Crystal & Symmetry & System & Method & Remark & Result \\
\hline
BaPbTe2 & R-3m & (10-14) facet & r²SCAN+rVV10 & - & surface energy 0.3 J/m^2 \\
Na2Zn2Al7P9 & R3m & - & HSE06 & - & calculated lowest direct bandgap 2.56 eV \\
PbCdTeO6 & P312 & - & r2SCAN & - & cell volume per atom 13 Å^3/atom \\
Fe4Co3Si & R-3m & - & r2SCAN & - & calculated band-gap energy 0.0 eV \\
Mn6Ti8O25 & Pm-3m & (100) surface & r²SCAN+rVV10 & - & ionization potential (IP) 8.6 eV \\
LaAgPb2 & P4/mmm & (111) facet & r2SCAN & - & surface energy 0.7 J/m^2 \\
Th3As5S & C2/m & (001) facet & r2SCAN & on (001), O next to Th, H to As and Th & kinetic barrier to dissociation of surface-bound H2O with the r2SCAN meta-GGA 0.73 eV \\
Ti3Sn9O16 & C222 & - & r²SCAN+U & - & mass per unit volume 5.52 g/cm³; decomposition energy (negative if stable) 34 meV per atom \\
stannite Cu2ZnSiTe4 & I-42m & - & HSE06 & - & cell volume per atom 27 Å^3/atom \\
BaSi2 & Fd-3m & - & r²SCAN+rVV10 & - & total magnetic moment per atom 0.0 Bohr magnetons per atom \\
Rb2GdScO4 & P-31m & gap: HSE06, wavelength: 589, thickness: 500 & r²SCAN+rVV10 with independent particles and HSE06's gap & - & polarization anisotropy of the absorption onset 0.24 eV; absorption coefficient at 589 nm 0.00 per μm; photovoltaic efficiency limit for an absorber thickness of 500 nm 0.0 %; independent-particle electronic dielectric constant 3.55; V_d 39.8 \\
KBaTi4Si8O24 & C2/m & (001) surface & r2SCAN & - & work function Φ 2.7 eV \\
KIr4Si3 & P4/mmm & - & r2SCAN & - & formation enthalpy -0.5 eV per atom \\
LiCu2NbS4 & P31 & - & HSE06 & - & calculated band-gap energy 2.8 eV \\
BiHgF8 & P-1 & - & HSE06+D3 & - & calculated lowest direct bandgap 3.12 eV; calculated E_g^SOC 2.96 eV; mass per unit volume 5.58 g/cm³; decomposition energy (negative if stable) 30 meV per atom \\
Fe3Co4Zn & R-3m & - & r2SCAN & - & mass per unit volume 8.57 g/cm³; decomposition energy (negative if stable) 21 meV per atom; cohesive energy 4.45 eV per atom; DOS(E_F) 0.46 per eV per atom \\